Simulation summary

unsupported (110) nanosheet comprising 8 cationic layers of orthorhombic Pca21-ZrO2, polar direction c, strained +1.5% along both in-plane directions, no surface passivation by r²SCAN+rVV10 (remark: not checked against measurements; the k-mesh can miss a band edge) → ionisation energy (mean of both faces) 5.97 eV, electron affinity (mean of both faces) 1.90 eV, theoretical band gap (counting any surface states) 4.07 eV
5-cation-layer unsupported (110) slab of polar Pmn2_1 HfO2, indices referred to a 3.4 × 5.1 × 3.8 Å cell, in-plane lattice parameters optimized, as-cut areas used, clean surfaces by r²SCAN+rVV10 (remark: not checked against measurements; the film left that phase as it relaxed, and what it became depends on the search; the k-mesh can miss a band edge) → ionisation energy (mean of both faces) 7.50 eV, electron affinity (mean of both faces) 2.61 eV, theoretical band gap (counting any surface states) 4.89 eV
unsupported (001) nanosheet comprising 2 cationic layers of orthorhombic Pca21-Hf0.5Zr0.5O2, spontaneous polarization along c, Hf/Zr/Hf/Zr plane sequence, 2 H2O/26 Å² adsorbed on each face, 1 H⁺/26 Å² shifted from the + face to the − face by r²SCAN+rVV10 (remark: not checked against measurements; sensitive to the arrangement of H; the k-mesh can miss a band edge) → ionisation energy (polarization's positive face) 6.05 eV, ionisation energy (polarization's negative face) 6.22 eV, electron affinity (polarization's positive face) 1.33 eV, electron affinity (polarization's negative face) 1.50 eV, theoretical band gap (counting any surface states) 4.71 eV